First-principles data

r²SCAN predicts that orthorhombic BaAgGa$_2$Si (#44) has a C$_{11}$ of 96.0 GPa, a C$_{12}$ of 39.6 GPa, a C$_{13}$ of 50.2 GPa, a C$_{22}$ of 94.2 GPa, a C$_{23}$ of 37.0 GPa and a C$_{33}$ of 102 GPa.
r²SCAN gives triclinic Cu$_4$NiSi$_2$S$_7$ (#1) a C$_{11}$ of 123 GPa, a C$_{12}$ of 71.3 GPa, a C$_{13}$ of 74.2 GPa, a C$_{22}$ of 137 GPa, a C$_{23}$ of 53.2 GPa and a C$_{33}$ of 139 GPa.
r2SCAN+rVV10 predicts that monoclinic BaCaNi (#11) (remark: elastically unstable) has a C$_{11}$ of 21.2 GPa, a C$_{12}$ of 14.6 GPa, a C$_{13}$ of 11.5 GPa, a C$_{22}$ of 41.3 GPa, a C$_{23}$ of 5.2 GPa and a C$_{33}$ of 33.2 GPa.
r²SCAN gives orthorhombic V$_2$NiGa (#71) a C$_{11}$ of 183 GPa, a C$_{12}$ of 146 GPa, a C$_{13}$ of 126 GPa, a C$_{22}$ of 207 GPa, a C$_{23}$ of 79.6 GPa and a C$_{33}$ of 294 GPa.
r²SCAN gives triclinic K$_4$SnSb$_2$F$_{14}$ (#2) a C$_{44}$ of 14.5 GPa, a C$_{55}$ of 10.4 GPa, a C$_{66}$ of 14.7 GPa, a C$_{14}$ of -0.2 GPa, a C$_{15}$ of 0.5 GPa and a C$_{16}$ of -3.9 GPa.
r²SCAN gives rhombohedral Nb$_6$Ni$_7$ (#166) a C$_{11}$ of 366 GPa, a C$_{12}$ of 145 GPa, a C$_{13}$ of 127 GPa, a C$_{33}$ of 368 GPa, a C$_{44}$ of 86.9 GPa and a C$_{14}$ of -0.1 GPa.
r2SCAN+U predicts that triclinic NiTe$_4$O$_{12}$ (#1) has a C$_{24}$ of 9.9 GPa, a C$_{25}$ of 6.0 GPa, a C$_{26}$ of -20.2 GPa, a C$_{34}$ of 19.2 GPa, a C$_{35}$ of -17.6 GPa and a C$_{36}$ of 5.5 GPa.
r2SCAN+U gives triclinic Ca$_2$FeTeO$_6$ (#2) a C$_{11}$ of 264 GPa, a C$_{12}$ of 115 GPa, a C$_{13}$ of 99.8 GPa, a C$_{22}$ of 171 GPa, a C$_{23}$ of 102 GPa and a C$_{33}$ of 203 GPa.